Calculated properties

YFeB (P4/nmm), +2% biaxial strain in the (001) plane by MS1 (remark: doubtful: it relaxed to a cell whose proportions differ from the given one's by over 8%) => density of states within about 0.2 eV of the Fermi level 0.524 states/eV per atom, spin polarisation near the Fermi level -12.02 %, largest spin moment on one atom 1.620 μB, energy relative to the unstrained cell 9.933 meV/atom, mean in-plane stress, positive in tension 4.899 GPa